Computed values

crystal & case & theory & remark & change in the electrode's Bader electron count caused by the defect & shortest bond distance from the H atom, to a neighboring O [Å] & hydrogen Bader charge [e] \\
\hline
interstitial H in a stack of amorphous Al2O3 between Ru(0001) electrodes & 3.4 Å from the electrode's outer plane at interface 1, in the amorphous Al2O3, 10.5×10¹³ per cm² & HSE & one site in one model; run without spin & 0.50 & 0.960 & 0.59 \\